Calculated properties

## SnGeSi6 [P-42m]
DFT-LDA results
enthalpy of formation: 0.08 eV per atom

## rhombohedral GaB₃As₄ [R3m, no. 160]
GGA-PBEsol results
enthalpy of formation: 0.04 eV per atom

## tetragonal MnNiCl₄ [P4/nbm, no. 125]
vdW-DF2 results
enthalpy of formation: -1.13 eV per atom

## La2Co2I [P-6m2]
GGA-PBEsol results
enthalpy of formation: -0.68 eV per atom

## SrCr2O4 [Pmn21]
PBE+U results
enthalpy of formation: -2.67 eV per atom

## tetragonal Ta₄C₅ [I4/m, no. 87]
GGA-PBE results
enthalpy of formation: -0.18 eV per atom

## rhombohedral V₂Te₃ [R-3, no. 148]
GGA-PBE results
enthalpy of formation: -0.31 eV per atom

## LuHf2NbO8 [Cmm2]
GGA-PBE results
remark: doubtful: it includes the strain energy of another functional's geometry
enthalpy of formation: -3.29 eV per atom